Nb₂ScCsO₇ (space group P4/mmm, No. 123); PBE; orientationally averaged effective hole mass (harmonic average) 1.355 m₀
Ge₂SiN₄ (space group Pm, No. 6); r2SCAN (remark: doubtful); orientationally averaged effective hole mass (harmonic average) 5.715 m₀
LaNaCs₂Cl₆ (space group P4/mmm, No. 123), under 2 GPa; LDA (remark: doubtful); orientationally averaged effective hole mass (harmonic average) 3.383 m₀
ilmenite TiCdO₃ (space group R3̄, No. 148); LDA (remark: doubtful); orientationally averaged effective hole mass (harmonic average) 1.377 m₀
3R-MoSSe (space group R3m, No. 160), under uniaxial strain of -2% in the [112̄0] direction; GFN1-xTB (tight binding); orientationally averaged effective hole mass (harmonic average) 1.173 m₀; E(ε) − E(0) 3.132 meV/atom; longitudinal stress in uniaxial tension (+) or compression (−) -2.774 GPa
ordered PbZr₀.₅Ti₀.₅O₃ (space group P4mm, No. 99), +2.4% (001) biaxial strain; PBE; orientationally averaged effective hole mass (harmonic average) 0.572 m₀
ordered Sn₀.₇₅Ge₀.₂₅O₂ (space group P2/m, No. 10); PBE+D3(BJ) (remark: doubtful); orientationally averaged effective hole mass (harmonic average) 5.621 m₀
Ta₂SnMgO₈ (space group Amm2, No. 38), -0.5% (010) biaxial strain; PBE; orientationally averaged effective hole mass (harmonic average) 1.520 m₀; E(ε) − E(0) 0.413 meV/atom; average in-plane stress (tensile positive) -0.765 GPa
Al₂ScGaO₆ (space group Pmma, No. 51), ordered Pmma structure with 67% unlike-atom pairs; r2SCAN (remark: doubtful); orientationally averaged effective hole mass (harmonic average) 1.477 m₀
Al₂LuLaO₆ (space group R3, No. 146); PBE (remark: doubtful); orientationally averaged effective hole mass (harmonic average) 1.642 m₀
ordered Al₀.₂₅In₀.₅Ga₀.₂₅As (space group P4̄2m, No. 111); rSCAN; orientationally averaged effective hole mass (harmonic average) 0.117 m₀
ScGaAlN3 (space group I4mm), -3% biaxial strain in the (001) plane, other dimensions held; PBEsol; orientationally averaged effective hole mass (harmonic average) 0.265 m₀; E(ε) − E(0) 30.97 meV/atom; average in-plane stress (tensile positive) -18.23 GPa